DFT results

NbW7C8 [Fm-3m] by RPBE → volume per atom 10.7 Å³/atom
NaLiGa2Te4 [I-4], (1 0 0) surface plane, slab thickness = 13.5 Å by r2SCAN → CBM depth below vacuum 3.70 eV